| Compound | Method | Remark | P-H distance in the transition state (breaking bond) [Å] | Magnitude of the transition state's imaginary frequency (rigid slab) [cm-1] | Net Bader charge on the adsorbate in the transition state [e] | Zero-point correction to the forward barrier [eV] |
|---|---|---|---|---|---|---|
| H–P bond breaking in PH* to yield H* and P* on Si-terminated PtSi(011) (crystal axes b < a < c) | rev-vdW-DF2 | - | 1.99 | 764 | -0.83 | -0.08 |
| H–P bond cleavage in adsorbed PH, leaving H* and P*, on tetragonal MoSi2(112) with Si termination | rev-vdW-DF2 | the surface itself rearranges; the barrier may be too low, as DFT didn't follow the whole path | 1.91 | 513 | -1.19 | -0.09 |
| PH2(ads) → PH(ads) + H(ads) on NiSi(010) (Ni/Si termination, b < a < c) | rev-vdW-DF2 | - | 1.73 | 347 | -0.78 | -0.10 |